Simulation summary

crystal	space group	theory	remark	compression modulus [GPa]
cubic Hf$_2$TiAl intermetallic	Fm$\bar{3}$m	PET-OMat-S (machine-learned potential)	-	102
InGa4As5	Imm2	PET-OMat-S (machine-learned potential)	-	57
Fe3Al2Si	P4/mmm	PBEsol	doubtful: it relaxed to a cell whose proportions differ from the given one's by over 8%	212
cubic Mg$_2$GeSe$_4$	Fd$\bar{3}$m	PBEsol	-	59
tetragonal scandium rhodium platinum boride ScRh$_2$PtB	P4/mmm	PET-OMat-S (machine-learned potential)	-	195
cubic CdPdNiIn intermetallic	F$\bar{4}$3m	SevenNet-l3i5 (machine-learned potential)	-	122
ScInS2	R-3m	optB88-vdW	-	53
trigonal HfV$_3$Si$_2$C$_2$	P3m1	PET-OMat-S (machine-learned potential)	-	183